Q: What does hybrid DFT (HSE06) give for oxygen vacancy with incorporated hydrogen near the interface between amorphous Al2O3 and the amorphous InGaZnO4 beneath it (0.7 Å into the amorphous InGaZnO4 from interface 2) (remark: one site in one model; a lower structure may be missing; the passivant doesn't stay bonded at the defect; an unsure charge correction; includes a wider rearrangement of the stack; not checked against measurements)?
A: The EB, positive when bound, relative to interstitial H 4.7 Å deep in amorphous InGaZnO4, EF = E_VBM of amorphous InGaZnO4 is -0.17 eV, the H binding energy relative to interstitial H 4.7 Å into a-InGaZnO4, positive if bound, EF at midgap of a-InGaZnO4 is -0.17 eV and the hydrogen binding energy with respect to interstitial H 4.7 Å into amorphous InGaZnO4 (positive = bound), Fermi level at the conduction-band minimum of amorphous InGaZnO4 is -0.17 eV.